Computed values

Calculations on a Sb_{C} center in 4H-silicon carbide (No. 186) (4H polytype, hexagonal (h) C site, neutral, 1 unpaired electron, 1e20 defects/cm³) with r2SCAN + T-matrix and Boltzmann transport (remark: this method missed its lab check; leaves out scattering by the defect's spin or reorientation) yield a mean phonon-defect scattering rate (2 THz) of 2.0 ns⁻¹, a mean phonon-defect scattering rate (3 THz) of 28 ns⁻¹, a mean phonon-defect scattering rate (4 THz) of 620 ns⁻¹, a mean phonon-defect scattering rate (6 THz) of 79 ns⁻¹, a mean phonon-defect scattering rate (8 THz) of 100 ns⁻¹ and a mean phonon-defect scattering rate (12 THz) of 110 ns⁻¹.